Crystal & Symmetry & System & Theory & Remark & Result \\
\hline
TiAu2 & I4/mmm & W substituting for Au, 1 in 18 & DFT-r2SCAN & - & substitution energy 1.78 eV \\
IrRhZnSi & #216 & (110)-oriented surface, 8.4 Å thin film & DFT-r2SCAN & - & work function 5.07 eV \\
stannite-type Cu$_{2}$HgGeS$_{4}$ & - & Hg-site P, 1/4 substitution & TM & doubtful: the moment doesn't fit the electron count, so bands are partly filled on this k-mesh & net spin moment of the cell 0.897 μB; largest spin moment on one atom 0.246 μB \\
VPtGa & #107 & (110)-oriented surface, 3.9 Å thin film & HSEsol & - & calculated band gap 0.00 eV \\
Ti3Nb3GeSi2 & - & (10-10) film, about 12 Å thick (on the ordered crystal's own axes) & DFT-HSE06 & - & density of states within about 0.2 eV of the Fermi level 0.601 states/eV per atom \\
ScNbSi & #129 & (100)-oriented surface, 9.6 Å thin film & r²SCAN+rVV10 & doubtful: it includes the strain energy of another functional's geometry & surface energy 2.26 J/m² \\
C2N2H5Cl & Cmc21 & sheet, 3 layers & TASK & doubtful & electron affinity 3.43 eV \\
LaYRu2Si2 & P4mm & Ti substituting for Y, 1 in 4 & rMS-RPBEl & - & density of states within about 0.4 eV of the Fermi level 0.593 states/eV per atom \\
TiCu$_{2}$ & #191 & (10$\bar{1}$0)-oriented surface, 3.6 Å thin film & DFT-r2SCAN & - & density of states within about 0.2 eV of the Fermi level 1.340 states/eV per atom \\
LaPd9In2 & P4/mmm & neutral Pd vacancy (site 2 of 4), 24-atom cell, from the pure elements & SG4 & doubtful: it includes the strain energy of another functional's geometry & formation energy 1.49 eV \\
MnFe$_{3}$Ni$_{4}$ & #10 & neutral vacant Mn site, supercell size: 32 atoms, reference: pure elements & DFT-HSE06 & doubtful: it includes the strain energy of another functional's geometry & formation energy 0.35 eV \\
La2SiO5 & P21/c & Fe substituting for Si, 1 in 4 & DFT-HSE06 & - & substitution energy 5.81 eV \\
Hg$_{2}$SnSiP$_{4}$ & #82 & P-site Te, 1/16 substitution & DFT (LDA) & doubtful: it includes the strain energy of another functional's geometry & substitution energy 0.95 eV \\
Ca2CdI6 & P-31m & neutral Ca vacancy, 27-atom cell, from the pure elements & DFT (LDA) & doubtful: it includes the strain energy of another functional's geometry & formation energy 6.78 eV \\
Zr$_{3}$TiB$_{2}$ & #8 & - & SevenNet-l3i5 (machine-learned potential) & - & volume 16.1 Å³ per atom \\
cesium tin fluoride & #62 & - & PET-MAD-S 1.6 (machine-learned potential) & - & formation energy -2.72 eV per atom \\
SrInBi$_{2}$ & #123 & neutral Sr self-interstitial, 32-atom supercell & DFT-HSE06 & - & density of states within about 0.4 eV of the Fermi level 0.377 states/eV per atom \\
VNbO$_{4}$ & #60 & vanadium-site Mg, 1/8 substitution & DFT-PBEsol & - & substitution energy -1.07 eV \\
MgMnSn$_{4}$ & #69 & - & PBEsol+DMFT & - & largest lasting moment of a d shell in the paramagnet 2.516 μB; largest instantaneous moment of a d shell 2.991 μB \\
TaRuCoZn & F-43m & (110) surface, 12.7 Å film & DFT-r2SCAN & - & density of states within about 0.2 eV of the Fermi level 0.509 states/eV per atom \\
CaPdIn & P31m & - & OFR2 & - & density of states within about 0.4 eV of the Fermi level 0.493 states/eV per atom \\
CsRbIn$_{2}$O$_{2}$ & #8 & neutral vacant In site (site 2 of 2), supercell size: 36 atoms, reference: pure elements & DFT-HSE06 & doubtful: it includes the strain energy of another functional's geometry & formation energy 1.43 eV \\
Ba$_{2}$Mg$_{4}$In$_{3}$Ga & #21 & In-site Sn (5-fold site), 1/9 substitution & DFT-HSE06 & - & substitution energy -0.76 eV \\
Zr$_{2}$CuZn$_{6}$ & - & (0001) surface slab, with a thickness of about 11 Å, orientation given in the ordered crystal's own axes & DFT-PBEsol & - & work function 4.53 eV \\